Calculated properties

We ran r2SCAN on the orthorhombic AcSn₅(114) surface [No. 71] and found that its electron work function is 3.62 eV.